Computed values

| formula | symmetry | case | method | remark | result |
|---|---|---|---|---|---|
| beta-Si3N4 | P63/m | B on Si's site next to C on N's site, charge +2, on the N site with 3 Si at 1.73 Å, atom: B with 3 N at 1.46 to 1.52 Å, part of the defect | HSE06 ΔSCF on r²SCAN geometries | such values missed their lab check, which had only other elements | B 1s core-level shift with respect to B_Si in the -1 charge state 1.68 eV |
| 4H-carborundum | P6$_3$mc | B-on-C substitution complexed with O at an interstitial site, 4H polytype, charge -1, on the C site with 4 Si at 1.89 Å, atom: B with 1 O at 1.43 Å and 3 Si at 1.89 to 1.90 Å, part of the defect | PBEsol ΔSCF on r²SCAN geometries | such values missed their lab check, which had only other elements | B 1s core-level shift with respect to B_Si in the -1 charge state -2.82 eV |
| h-BN | P63/mmc | N on B's site, at the measured lattice, charge 0, atom: B with 3 N at 1.44 to 1.45 Å, 2.5 Å from the defect | HSE06 ΔSCF on r²SCAN geometries | such values missed their lab check, which had only other elements | B 1s BE shift vs. pristine crystal 0.12 eV |
| 0.25 ML O(hcp)/Ru(0001)-(2×2) | - | B atom (in BCl2; bonded to 2 Cl, and to O of the surface) of reacted BCl3 (split into BCl2 (on O and Ru) and Cl (on Ru)), surface coverage 0.99 nm⁻² | PBEsol ΔSCF on r²SCAN+rVV10 geometries | not checked against measurements; other products may be lower | E$_B$(B 1s) + Φ(adsorbate-free surface) − E$_B$(B 1s of B bonded to 3 Cl in gas-phase BCl$_3$) -3.25 eV |
| bare Mo(110) | - | B atom (in B2H5; bonded to 3 H and B, and to 2 Mo of the surface) of reacted B2H6 (split into B2H5 (on Mo) and H (on Mo)), coverage 0.89 per nm² | PBEsol ΔSCF on r²SCAN+rVV10 geometries | not checked against measurements; other products may be lower | B 1s core-level shift relative to B bonded to 4 H and one B in gas-phase B$_2$H$_6$ after adding the work function of the adsorbate-free surface -3.35 eV |
| p(2×2) asymmetric-dimer reconstruction of clean Si(100) | - | B atom (bonded to 3 C, and to Si of the surface) of intact adsorbed BMe3, surface coverage 0.85 nm⁻² | PBEsol ΔSCF on r²SCAN+rVV10 geometries | not checked against measurements; at best metastable, as a reacted form is lower | core-level B 1s binding-energy shift (relative to B bonded to 3 C in gaseous BMe3) -3.79 eV |
| adsorbate-free Ir(111) | - | B atom (in BCl2; bonded to 2 Cl, and to Ir of the surface) of reacted BCl3 (split into BCl2 (on Ir) and Cl (on Ir)), surface coverage 0.98 nm⁻² | RPBE ΔSCF on r²SCAN+rVV10 geometries | not checked against measurements; other products may be lower | E$_B$(B 1s) + Φ(adsorbate-free surface) − E$_B$(B 1s of B bonded to 3 Cl in gas-phase BCl$_3$) -3.90 eV |
| low quartz (silicon dioxide) | - | B-on-Si substitution complexed with H at an interstitial site, charge 0, atom: B with 3 O at 1.37 to 1.38 Å, part of the defect | r²SCAN ΔSCF | such values missed their lab check, which had only other elements | B 1s core-level shift with respect to B_Si in the -1 charge state 1.55 eV; initial-state term of ΔE$_B$(B 1s) (reference: B on the Si site, defect charge -1) 1.52 eV; final-state relaxation contribution to the B 1s BE shift (reference: B on the Si sublattice at charge -1) 0.03 eV |
| zinc-blende SiGe | - | B-on-Ge substitution complexed with O at an interstitial site, an ordered alloy, charge -1, atom: B with 1 O at 1.41 Å and 3 Si at 2.09 Å, part of the defect | HSE06 ΔSCF on r²SCAN geometries | such values missed their lab check, which had only other elements; one k-point can split like atoms by about 0.3 eV | B 1s core-level shift with respect to B_Ge in the -1 charge state 0.76 eV |
| clean (100)-oriented TiN surface | - | B atom (bonded to 3 Cl, and to N of the surface) of intact adsorbed BCl3, surface coverage 0.86 nm⁻² | RPBE ΔSCF on r²SCAN+rVV10 geometries | not checked against measurements | E$_B$(B 1s) + Φ(adsorbate-free surface) − E$_B$(B 1s of B bonded to 3 Cl in gas-phase BCl$_3$) -4.34 eV |
| amorphous Al$_2$O$_3$ surface with OH at an areal density of 7.2 nm⁻² | - | B atom (bonded to 3 F, and to O of the surface) of intact adsorbed BF3, surface coverage 0.90 nm⁻² | PBEsol ΔSCF on r²SCAN+rVV10 geometries | not checked against measurements; one small patch, and a learned potential made the glass; the surface is metastable, as it has a lower form; a bond of the surface opens | B 1s core-level shift with respect to B bound to 3 F atoms in gaseous BF$_3$ -3.22 eV |
| cubic boron monoarsenide | F$\bar{4}$3m | antisite As on the B sublattice, charge 0, atom: B with 4 As at 2.05 to 2.07 Å, 3.5 Å from the defect | PBEsol ΔSCF on r²SCAN geometries | such values missed their lab check, which had only other elements | B 1s BE shift vs. pristine crystal 0.15 eV |
| rock-salt magnesia | - | B-on-Mg substitution complexed with H at an interstitial site, charge 0, atom: B with 1 H at 1.14 Å, 3 O at 1.56 Å and 3 Mg at 2.51 Å, part of the defect | PBEsol ΔSCF on r²SCAN geometries | such values missed their lab check, which had only other elements | B 1s core-level shift with respect to B_Mg in the +1 charge state -2.80 eV |
| clean, distorted cubic TaN(100) surface | - | B atom (in B2H6; bonded to 3 H, and to N and Ta of the surface) of reacted B2H6 (rearranged), surface coverage 0.65 nm⁻² | PBEsol ΔSCF on r²SCAN+rVV10 geometries | not checked against measurements; the thin slab distorts; the surface is metastable, as it has a lower form; the slab is probably too thin, so it may be 0.4 eV off; other products may be lower | B 1s core-level shift relative to B bonded to 4 H and one B in gas-phase B$_2$H$_6$ after adding the work function of the adsorbate-free surface -2.72 eV |
| clean C54-TiSi$_2$(001) slab | - | B atom (bonded to 4 H and B, and to Ti of the surface) of intact adsorbed B2H6, surface coverage 0.64 nm⁻² | RPBE ΔSCF on r²SCAN+rVV10 geometries | not checked against measurements; the thin slab distorts; the surface is metastable, as it has a lower form; at best metastable, as a reacted form is lower | B 1s core-level shift relative to B bonded to 4 H and one B in gas-phase B$_2$H$_6$ after adding the work function of the adsorbate-free surface -3.30 eV |
| adsorbate-free Al(111) | - | B atom (bonded to 3 Cl, and to Al of the surface) of intact adsorbed BCl3, surface coverage 0.91 nm⁻² | PBEsol ΔSCF on r²SCAN+rVV10 geometries | not checked against measurements | E$_B$(B 1s) + Φ(adsorbate-free surface) − E$_B$(B 1s of B bonded to 3 Cl in gas-phase BCl$_3$) -4.53 eV |
| C (carbon) | Fd$\bar{3}$m | substitutional B impurity complexed with a single vacancy, charge +1, atom: B with 3 C at 1.54 Å, part of the defect | HSE06 ΔSCF on r²SCAN geometries | such values missed their lab check, which had only other elements | B 1s core-level shift with respect to B_C in the -1 charge state 3.41 eV |
| amorphous HfO$_2$ surface with OH at an areal density of 6.7 nm⁻² | - | B atom (bonded to 3 F, and to O of the surface) of intact adsorbed BF3, surface coverage 0.84 nm⁻² | r²SCAN ΔSCF on r²SCAN+rVV10 geometries | not checked against measurements; one small patch, and a learned potential made the glass; a bond of the surface opens | B 1s core-level shift with respect to B bound to 3 F atoms in gaseous BF$_3$ -4.28 eV; initial-state term of ΔE$_B$(B 1s) relative to B attached to 3 F in BF$_3$ gas -1.76 eV; B 1s core-level shift minus its initial-state part, relative to B bonded to 3 F in gas-phase BF$_3$ -2.52 eV |
| wurtzite GaN | P63mc | B on Ga's site next to a vacancy of Ga, charge -3, atom: B with 4 N at 1.50 to 1.72 Å, part of the defect | PBEsol ΔSCF on r²SCAN geometries | such values missed their lab check, which had only other elements | B 1s core-level shift with respect to B_Ga in the 0 charge state -1.46 eV |
| wurtzite aluminium nitride | - | B-on-Al substitution complexed with interstitial N, charge +3, atom: B with 3 N at 1.45 to 1.48 Å, part of the defect | PBEsol ΔSCF on r²SCAN geometries | such values missed their lab check, which had only other elements | B 1s core-level shift with respect to B_Al in the 0 charge state 1.47 eV |
| sinoite (disilicon dinitride oxide) | - | B-on-Si substitution complexed with antisite N on the O sublattice, charge +2, atom: B with 3 N at 1.38 to 1.48 Å, part of the defect | PBEsol ΔSCF on r²SCAN geometries | such values missed their lab check, which had only other elements; the ground state's spin is unsure; less sure, as charge may have moved towards the hole | B 1s core-level shift with respect to B_Si in the -1 charge state 1.41 eV |
| clean (010) face of orthorhombic NiSi (Pnma, shortest axis b) | - | B atom (in BF2; bonded to 2 F, and to Si of the surface) of reacted BF3 (split into BF2 (on Si) and F (on Si)), surface coverage 0.89 nm⁻² | PBEsol ΔSCF on r²SCAN+rVV10 geometries | not checked against measurements; the thin slab distorts; the surface is metastable, as it has a lower form; other products may be lower | E$_B$(B 1s) + Φ(adsorbate-free surface) − E$_B$(B 1s of B bonded to 3 F in gas-phase BF$_3$) -6.24 eV |
| hydroxylated (0001) slab of wurtzite ZnO (bridging OH: 5.6 nm⁻²) | - | B atom (in BCl; bonded to Cl, and to 2 O of the surface) of reacted BCl3 (split into BCl (on O) and 2 × Cl (on Zn)), surface coverage 0.92 nm⁻² | PBEsol ΔSCF on r²SCAN+rVV10 geometries | not checked against measurements; the slab has an unscreened polarization field; other products may be lower | B 1s core-level shift with respect to B bound to 3 Cl atoms in gaseous BCl$_3$ -4.17 eV |
| clean (110)-oriented RuAl surface | - | B atom (in B2H4; bonded to 2 H and B, and to 2 Ru of the surface) of reacted B2H6 (split into B2H4 (on Ru) and 2 × H (on Ru)), surface coverage 1.00 nm⁻² | RPBE ΔSCF on r²SCAN+rVV10 geometries | not checked against measurements; other products may be lower | B 1s core-level shift relative to B bonded to 4 H and one B in gas-phase B$_2$H$_6$ after adding the work function of the adsorbate-free surface -2.84 eV |